- CoPdPt2Ge2Si2 (I4mm), +1.5% biaxial strain in the (001) plane: LAK density of states within about 0.2 eV of the Fermi level 0.192 states/eV per atom
- Co1 Ir1 (R-3m, rhombohedral), under uniaxial strain of +1.6% in the [11-20] direction: r2SCAN+rVV10 (remark: not the ground state) density of states within about 0.2 eV of the Fermi level 1.117 states/eV per atom, mean Fermi velocity 3.978 10⁵ m/s, spin polarisation near the Fermi level -48.88 %, largest spin moment on one atom 2.119 μB